* Fe2AuPdNi4 intermetallic (space group P4/mmm): EAM (force field) elastic constant C44 76.50 GPa, Poisson's ratio (Hill average) 0.347, longitudinal speed of sound in a polycrystal 4.311 km/s, transverse speed of sound in a polycrystal 2.085 km/s, elastic Debye temperature 301.4 K
* strontium gold zinc antimonide (Sr2AuZn2Sb3) (space group P63/mmc), under 0.5 GPa: DFT (PBEsol) elastic constant C44 10.47 GPa, Poisson's ratio (Hill average) 0.341, longitudinal speed of sound in a polycrystal 3.406 km/s, transverse speed of sound in a polycrystal 1.672 km/s, elastic Debye temperature 187.0 K